Simulation summary

With r2SCAN, we obtain for a substitutional Sb impurity at the Si site (next to 2 Si and 6 Zr) in zirconium disilicide (C2/c, monoclinic) (1-in-20 replacement) a lattice constant a of 3.718 Å, a lattice constant b of 14.97 Å, a lattice constant c of 3.689 Å, a mean distance from the doped site to its 8 nearest neighbours of 2.841 Å and a change in volume per atom of 2.152 %.
With SG4, we obtain for the (100) surface of Y4SiSe3 (I4/mmm) (14.3 Å film) a work function of 2.9 eV.
With MACE-MPA-0+D3(BJ) (machine-learned potential), we obtain for a neutral missing O atom (site 2 of 4) in MgCu<sub>2</sub>P<sub>2</sub>O<sub>8</sub> (C2, monoclinic) (52-atom cell, chemical potentials of the pure elements) a formation energy of 3.5 eV.
With r2SCAN, we obtain for a neutral Ag vacancy (site 1 of 2) in PdAg3 (Pmmn) (32-atom cell, Pd-rich) a formation energy of 1.0 eV.